First-principles data

Formula	Space group	Case	observed	Method	Work function [eV]
(1 1 0)-oriented GaFeCo2 surface	Fm-3m	-	-	DFT-r2SCAN	4.7
(2 1 1)-oriented PtPdMn surface	Pmmm	-	-	DFT-r2SCAN	4.6
(2 0 1)-oriented nickel beryllide surface	P213	non-spin-polarized	-	DFT-r2SCAN	4.5
(1 1 0)-oriented IrCoMnSi surface	F-43m	-	-	r2SCAN+rVV10	4.8
Cu3Co2Se4	P-42m	(100) surface	-	DFT-r2SCAN	5.6
(0 0 1)-oriented Mn2Ti4Y surface	I4/mmm	-	-	DFT-r2SCAN	2.6
HfCo2Be	Fm-3m	(110) surface	-	DFT-r2SCAN	4.3
(1 0 7)-oriented Mn2Cr3 surface	I4/mmm	-	-	r2SCAN+rVV10	4.5
VCr3Mn	Cmmm	(010) surface	-	DFT-r2SCAN	4.6
(2 1 0)-oriented RuHoB2 surface	Pnma	-	-	DFT-r2SCAN	4.0
Nb2Fe	I4/mmm	(102) surface	-	DFT-r2SCAN	3.9
(3 1 0)-oriented Mn5TcCr4H10 surface	P4/m	-	-	DFT-r2SCAN	4.0
(2 1 3)-oriented AuNiMn2 surface	I4/mmm	-	-	DFT-r2SCAN	4.2
(1 0 3)-oriented CoMnB surface	Fmmm	-	-	DFT-r2SCAN	4.7
(1 2 1)-oriented Au4V surface	I4/m	-	-	DFT-r2SCAN	4.8
(1 0 1)-oriented RhVGe surface	Pnma	-	-	DFT-r2SCAN	4.3
(0 1 0)-oriented CoMo surface	P21/m	-	-	DFT-PBEsol	4.8
(10-12)-oriented LuEu2S3 surface	P-3m1	-	-	DFT-r2SCAN	2.1
(1 1 1)-oriented cubic antiperovskite manganese copper nitride surface	-	-	-	DFT-r2SCAN	4.6
(2 1 0)-oriented BeCoMn2 surface	P42/mnm	-	-	DFT-r2SCAN	4.0
(3 3 1)-oriented ZnAu2Sc surface	Fm-3m	-	-	DFT-r2SCAN	4.2
(1 0 -1)-oriented cobalt monosilicide surface	P21/c	non-spin-polarized	CoSi (P213): work function 4.87 eV (polycrystal)	DFT-r2SCAN	4.8
(1 1 0)-oriented WMn2Si surface	Fm-3m	non-spin-polarized	-	DFT-r2SCAN	4.8
(0 1 0)-oriented Ga3Ti13B20 surface	Pmmm	-	-	DFT-r2SCAN	4.0